formula	system	method	remark	oxygen-17 quadrupolar coupling C_Q [MHz]
amorphous In-Ga-Zn oxide (In:Ga:Zn = 1:4:1)	O atom (bonded to 3 Ga and 1 Zn at 1.90 to 2.10 Å), defect-free, quenched sample 8	r2SCAN with semicore states	such values missed their lab check; a learned potential made the glass; the sign means little, as η is near 1	-3.15